Calculated properties

With r2SCAN on r2SCAN+rVV10 geometries, we obtain for a surface In atom (bonded to 4 O, and to Cl of the adsorbate; 1.2 Å below the adsorbate-free surface's top heavy atom) beside intact adsorbed MoO2Cl2 on bare a-InGaZnO₄ (adsorbed at a surface density of 0.86 × 10¹⁴ per cm²) (remark: one small patch, and a learned potential made the glass; partly dissociated, with a bond stretched by over 18%; at best metastable, as a reacted form is lower) a Bader charge of In (ground state) of 1.85 e and a Bader charge of In (with the core hole, counting its charge) of 2.27 e. With r2SCAN, we obtain for Pd on the In site (Pd_{In}) in c-indium sesquioxide (charge +1, on the In site with 6 O at 2.18 Å, atom: In with 6 O at 2.11 to 2.22 Å, 3.8 Å from the defect) a Bader charge of In (ground state) of 1.93 e and a change in the Bader charge of In (from the perfect crystal) of 0.00 e.